hybrid DFT (HSE06) gives an Al-on-Zr substitution in monoclinic zirconia (P2₁/c, #14) (charge 0, spin 1/2, about C1 symmetry, nucleus: O with 1 Al at 2.11 Å and 2 Zr at 2.32 to 2.34 Å, with the most spin) (remark: a lower, rearranged state exists) a ¹⁷O principal hyperfine coupling constant (smallest in magnitude) of 79.8 MHz, an intermediate-magnitude principal value of the ¹⁷O hyperfine tensor of 80.9 MHz, an oxygen-17 hyperfine interaction tensor eigenvalue farthest from zero of -308 MHz and a core contribution to the ¹⁷O Fermi contact term of 111 MHz.
DFT (r2SCAN) gives a Ga atom (with a share of the trapped electrons; neighbours O at 1.85, 1.86 and 1.97 Å; nearest metal Ga at 2.67 Å; 1.67 Å from the defect) at an O vacancy (charge 0; the missing O was bonded to 2 Ga and 1 Zn; nearest metals Ga at 1.6 Å, Ga at 1.7 Å, Zn at 2.6 Å, Ga at 3.3 Å and Zn at 3.5 Å) in reduced-density amorphous InGaZnO₄ (ρ = 5.24 g cm⁻³) (remark: not checked against measurements; a learned potential made the glass; with the core hole its sign may differ) a Ga 1s binding energy shift in the initial-state approximation, relative to the Ga mean in the pristine film of 0.25 eV and a change in the atom's initial-state Ga 1s binding energy on introducing the defect of 0.29 eV.
rev-vdW-DF2 gives CH₃CH₂CHCH₂(ads) → CH₃CHCHCH₂(ads) + H(ads) on the Ru(101̄1) surface (remark: this method missed its lab check) a reaction barrier measured from the adsorbed reactant of 0.13 eV and an E_TS relative to the gas-phase reactant of -1.61 eV.
RPBE predicts that magnesium cluster containing 4 atoms, supported on copper(111) (no reaction with the surface) (remark: the same calculation in r2SCAN+rVV10 missed its lab check) has an energy of the heaped or upright form less the flat-lying form of 0.64 eV.
DFT (r2SCAN) gives an In atom (with a share of the trapped electrons; neighbours O at 2.10, 2.14, 2.16 and 2.47 Å; nearest metal Ga at 2.65 Å; 2.58 Å from the defect) at interstitial H (charge -1; as a hydroxyl; nearest metals Zn at 2.3 Å, In at 2.5 Å, Zn at 2.5 Å, In at 2.6 Å and Ga at 2.7 Å) in amorphous In-Ga-Zn-O (In:Ga:Zn = 2:1:2) (remark: such values missed their lab check, which had only other elements; a learned potential made the glass; it may ionize in a larger cell; metals trap two of the electrons, and in HSE06 such forms are almost never as stable as charge +1; includes a lasting rearrangement of the glass) a ¹¹⁵In NQCC (C_Q) of -303 MHz and a quadrupolar asymmetry parameter η_Q of 0.81.
r²SCAN-D4/SMD//B3LYP-D4 with no outer waters predicts that the aqueous conversion of [Sc(SO4)(H2O)5]⁺ (pentagonal bipyramidal, singlet, ligand bound by 2 sulfuryl O) to [Sc(SO4)(H2O)6]⁺ (capped trigonal prismatic, singlet, ligand bound by 1 sulfuryl O) (balanced by liquid water; ligand, in any protonation state: sulfate) (remark: not checked against measurements) has a standard Gibbs energy change at 25 °C of 12.5 kJ/mol.
PBEsol ΔSCF on r²SCAN+rVV10 geometries gives clean Si(100)-p(2×2) with buckled dimers a BE(Si 2p3/2) relative to E_vac for interior atoms ~4 Å beneath the surface (single-line experimental calibration) of 104.34 eV.
DD-RSH-CAM predicts that Bi on As's site in CuAu-ordered GaAlAs2 (P-4m2) (an ordered alloy) (remark: this charge state isn't settled) has a nearest-neighbour distance d_NN of Bi (neighbour: Al), charge +1 of 2.64 Å and a bismuth displacement from the lattice site in the +1 charge state of 0.05 Å.
hybrid DFT (HSE06) predicts that interstitial N in beta-Ga2O3 (C2/m) (net spin 1 μB at charge 0 and 0 μB at charge -1, in a metastable form at charge -1) (remark: such barriers missed their lab check, and real ones can be far lower) has a classical barrier for electron capture at charge state 0 (configuration-coordinate diagram) of 0.18 eV and a nonradiative electron capture barrier in the Marcus approximation, charge state 0 before capture of 0.16 eV.
CCSD(T)-corrected RPA+rSE//r²SCAN+rVV10 predicts that MeOH adsorbed on β-Si3N4(0001) with 6.0 NH2 and 6.0 NH per nm² (molecularly adsorbed at 0.67 per nm²) (remark: not checked against measurements) has an adsorption energy (negative if bound) of -0.46 eV.
harmonic transition-state theory on RPBE//rev-vdW-DF2 predicts that the reaction C2H2* + O* → CHC* + OH* on Rh(211) has a 200 °C forward rate constant per site at unit coverages, log10(k/s⁻¹) of 0.7, a 300 °C forward rate constant per site at unit coverages, log10(k/s⁻¹) of 2.9, a 400 °C forward rate constant per site at unit coverages, log10(k/s⁻¹) of 4.4 and a base-10 logarithm of the per-site reverse rate constant in s⁻¹ at 300 °C and unit coverages of -2.6.
rev-vdW-DF2 on r²SCAN+rVV10 geometries predicts that the reaction Al-O + HF → Al-F + H-O of one molecule with one Al-O bond in a-Al₂O₃ (breaking one 1.88 Å bond, chosen for its low saddle-point energy, between an attacked Al with 5 O ligands and a leaving O linking 3 Al at 94° and 131° to the bond) (remark: the same calculation in r2SCAN+rVV10 missed its lab check on reaction energies; a learned potential made the glass; other bonds change too; the search is unsure in glasses with a metal) has an energy of the product minus that of the free molecule plus the empty glass of -0.75 eV.
optB88-vdW//rev-vdW-DF2 predicts that the reaction HCOOH* → CHOH* + O* on Mo(111) (remark: the same calculation in rev-vdW-DF2 missed its lab check) has a reaction barrier measured from the adsorbed reactant of 0.69 eV and an E_TS relative to the gas-phase reactant of -1.08 eV.
transition-state theory on optB88-vdW//r²SCAN+rVV10 predicts that the reaction C4H10O3P* + H* → BuPO3H2 at a full inhibitor layer of butylphosphonic acid (bound by BuPO3H2 + OH* → PC4H10O3* + H2O; 3.3 per nm²) on a-HfO₂ slab with 6.7 surface OH per nm² (in-plane cell area 1.19 nm²) (remark: r2SCAN+rVV10 missed its lab check on layers' densities and losses; one patch of a glass that a learned potential made; other bonds change too; with estimated vibrations) has an Arrhenius activation energy for product desorption into the gas phase at 250 °C of 3.18 eV and a base-10 logarithm of the product desorption rate constant in s⁻¹ at 250 °C of -9.7.
scalar-relativistic LDA gives a free pair of neutral silver and osmium atoms (lowest electronic state found, unrestricted calculation) (remark: unlike r2SCAN's) a N↑ − N↓ at 0.45 Å separation of 1 and a N↑ − N↓ at 0.7 Å separation of 1.
r²SCAN+rVV10 gives single Li atom on freestanding 1T-PtS₂ monolayer with one S vacancy in the top S layer (remark: this method missed its lab check) a −ΔE_ads at the most stable site, relative to the free atom of 3.01 eV, a transition-state energy relative to the isolated atom, for passage through the sheet of -1.06 eV, an energy at the most stable site relative to bulk Li of -1.38 eV, an energy of the penetration transition state referenced to bulk Li of 0.56 eV, a most favorable site energy, adatom on the perfect sheet as reference of -0.77 eV and an energy of the penetration transition state referenced to the adatom on the pristine sheet of 1.17 eV.
r²SCAN+rVV10 predicts that fluorinated bixbyite In₂O₃(111) with 3.4 μ-F per nm², after each of 1.7 O per nm² was exchanged for 2 F (1.78 nm² slab cell) has a ⟨q_Bader⟩, added F, CN_In = 2 of -0.77 e and an average F-In distance for added F with 2 bonded In neighbors of 2.207 Å.
r²SCAN+rVV10 predicts that the Ag(001)/P4mm-PbZr₀.₅Ti₀.₅O₃(001)/Ag(001) junction in short circuit (17 cation planes thick, ending in (Zr,Ti)O2, ordered alloy, fcc Ag strained to fit the film, abrupt single-domain model) (remark: not checked against measurements; a band edge is near the Fermi level in r2SCAN+rVV10, so carriers may spill into the film) has an out-of-plane polarisation P_⊥ (film-centre structure, zero field) of 73.0 μC/cm².
DD-PBE0 predicts that interstitial H in amorphous In-Ga-Zn oxide (In:Ga:Zn = 4:2:3) (168-atom sample no. 6) (remark: a learned potential made the glass; the activation energy is too high, to judge by measurements) has a minimax barrier for long-range diffusion starting at the lowest-energy site, charge state +1 of 1.18 eV.
PBE0-D3(BJ)/SMD//B3LYP-D4 with no outer waters gives the aqueous conversion of [CoCl4(H2O)2]⁻ (octahedral, singlet) to [CoCl4(H2O)]⁻ (trigonal bipyramidal, quintet) (mass-balanced with liquid-phase water) (remark: not checked against measurements; a closed shell was kept, though an open one is lower; a structure keeps a stray imaginary mode) a standard Gibbs energy change at 25 °C of -42.7 kJ/mol.
B2GP-PLYP-D3(BJ)//ωB97X-D3(BJ) gives the gas-phase dissociative ionization e⁻ + AlCl3(SMe2) → AlCl3 + Me2S⁺ + 2 e⁻ (remark: not checked against measurements) a thermodynamic threshold energy at 0 K of 9.83 eV.
ωB97M-V//ωB97X-D3(BJ) predicts that gaseous Mo(PF3)3 (name: tris(trifluorophosphine)molybdenum) has a Mo 4d AO contribution to the excess-electron MO (optimized anion) of 46 %, a P 3p AO contribution to the excess-electron MO (optimized anion) of 20 %, a P 3s AO contribution to the excess-electron MO (optimized anion) of 10 %, a Mo 5s AO contribution to the excess-electron MO (optimized anion) of 6 %, a F 2p AO contribution to the excess-electron MO (optimized anion) of 5 % and a fraction of the relaxed anion's excess-electron orbital outside the occupied free-atom shells of 12 %.
ωB97M-V//PBE0-D3(BJ) predicts that the gas-phase reaction LuH3 → LuH2 + H (remark: not checked against measurements) has a bond dissociation enthalpy at 298 K of 307.1 kJ/mol, a ΔG (298 K, 1 bar) of 275 kJ/mol, a ΔG (500 K, 1 bar) of 253 kJ/mol and a ΔG (700 K, 1 bar) of 231 kJ/mol.
LC-ωPBE predicts that a Si dangling bond (backed by two O and one Si) near the interface of SiO2 on Si(001) (model 2) (0.9 Å into the amorphous SiO2 from interface 1, total charge 0, reaction: Si• + HF → Si-F + H) (remark: one path at one site in one model; a route with other bond changes is lower; the released atom ends up bonded, not free; an end point may not be fully relaxed; more than one step, with one saddle converged; not checked against measurements) has an energy at the top of the minimum-energy path relative to the unreacted neutral dangling bond and isolated HF of 0.87 eV.